Calculated properties

Crystal  System  Functional  Workfunction [eV]  measured
cubic vanadium carbide(001) surface  t_film = 18.8 Å  DFT-LDA  4.63  VC (Fm-3m): work function = 3.85 eV (298 K)